{"formula": "ZrPtPd2", "sg": "P4/mmm", "xc": "HSEsol+SOC", "volume per atom [Å^3/atom]": 15.5}
{"formula": "In5PN2Sb2", "sg": "C2/m", "xc": "hybrid DFT (HSE06)", "volume per atom [Å^3/atom]": 20.3}
{"formula": "Fr₂Na₃Br₅", "sg": "No. 12", "xc": "DD-r2SCANH", "calculated band gap E_g [eV]": 6.71}
{"formula": "Co₂RhNi₃Sc₆", "sg": "No. 71", "xc": "hybrid DFT (HSE06)", "calculated band gap E_g [eV]": 0.00}
{"formula": "MoWGe₂Si₂", "sg": "No. 12", "xc": "DFT-PBEsol", "electrical resistivity at 300 K [uOhm cm]": 20.0}
{"formula": "barium aluminosilicate", "sg": "No. 147", "xc": "rigid-ion Morse (force field)", "remark": "without LO-TO splitting", "highest optical phonon frequency at Γ [1/cm]": 991}
{"formula": "Ca₂ScC₃", "sg": "No. 71", "xc": "MS1", "heat of formation [eV/atom]": 0.22}
{"formula": "CaSiP₂O₈", "sg": "No. 12", "xc": "MACE-MPA-0 (machine-learned potential)", "B_0 [GPa]": 85}
{"formula": "BaMg₂AgGe", "sg": "No. 107", "xc": "DFT (r2SCAN)", "lattice parameter a [Å]": 4.591, "c [Å]": 12.14, "volumetric mass density [g/cm3]": 4.756, "mean distance to the closest neighbouring atom [Å]": 2.915}
{"formula": "ZnLaPt₂Al₂", "sg": "No. 164", "case": "with the lattice vectors of MgLaPt₂Al₂", "xc": "DFT-PBEsol", "N(E) within ~0.2 eV of E_F [states/eV per atom]": 0.535}
{"formula": "Ta₄Co₃", "sg": "No. 191", "xc": "PET-OMat-S (machine-learned potential)", "elastic stiffness coefficient c44 [GPa]": 57.45, "Poisson's ratio from the Hill-averaged bulk and shear moduli": 0.304, "polycrystalline P-wave velocity [km/s]": 4.731, "polycrystalline transverse sound velocity [km/s]": 2.508, "Debye temperature from elastic constants [K]": 340.9}
{"formula": "SrZnGa₂O₅", "sg": "No. 5", "xc": "hybrid DFT (HSE06)", "calculated band gap E_g [eV]": 3.43}
{"formula": "Ir₂Co₄AlGa₅", "sg": "No. 139", "xc": "vdW-DF2", "magnetic moment per atom [μB per atom]": 0.10}
{"formula": "CuIn3Sb2Te2", "sg": "P-4m2", "case": "-3% uniaxial strain along [100]", "xc": "PET-OMAD-S (machine-learned potential)", "E_strain [meV/atom]": 4.719, "uniaxial normal stress (compression negative) [GPa]": -1.580}
{"formula": "CrAlCl₆", "sg": "No. 148", "xc": "hybrid DFT (HSE06)", "wavenumber of the lowest-lying optical phonon at the Brillouin zone centre (negative if imaginary) [1/cm]": 120.2}
{"formula": "WMnMoAl", "sg": "No. 216", "xc": "MACE-MPA-0 (machine-learned potential)", "heat of formation [eV/atom]": -0.07}
{"formula": "zinc silicon nitride", "sg": "No. 166", "xc": "MGGAC", "calculated E_g^dir [eV]": 3.890}
{"formula": "LaTa2Ge2", "sg": "I4/mmm", "xc": "DFT (r2SCAN)", "heat of formation [eV/atom]": -0.59}
{"formula": "CaMg₂Pd₃", "sg": "No. 123", "xc": "MACE-MPA-0 (machine-learned potential)", "VRH shear modulus G [GPa]": 25.87, "Hill Young's modulus E_H [GPa]": 69.25, "elastic stiffness coefficient c11 [GPa]": 84.89, "elastic stiffness coefficient c12 [GPa]": 61.66, "elastic stiffness coefficient c13 [GPa]": 62.29, "elastic stiffness coefficient c33 [GPa]": 105.4}
{"formula": "LaPtAsO₆", "sg": "No. 149", "xc": "DFT-PBEsol", "heat of formation [eV/atom]": -1.83}
{"formula": "CrRh₄", "sg": "No. 87", "case": "-1% uniaxial strain parallel to [100]", "xc": "DFT (r2SCAN)", "N(E) within ~0.2 eV of E_F [states/eV per atom]": 0.942, "spin polarisation of the electronic states near the Fermi level [%]": 25.23, "maximum atom-resolved spin moment [Bohr magnetons]": 2.828, "E_strain [meV/atom]": 1.256, "uniaxial normal stress (compression negative) [GPa]": -2.958}
{"formula": "YZrCu2", "sg": "Amm2", "xc": "hybrid DFT (HSE06)", "volume per atom [Å^3/atom]": 19.6}
{"formula": "YZrAu₂Ge₂", "sg": "No. 156", "xc": "DFT-PBEsol", "volumetric mass density [g/cm3]": 10.37, "mean distance to the closest neighbouring atom [Å]": 2.691, "lattice parameter a [Å]": 4.396, "c [Å]": 6.882, "Zr-site bond length averaged over the 14 nearest neighbours [Å]": 3.083}
{"formula": "GeTa₃C₃Sn", "sg": "No. 38", "xc": "DFT-PBEsol", "wavenumber of the lowest-lying optical phonon at the Brillouin zone centre (negative if imaginary) [1/cm]": 67.89}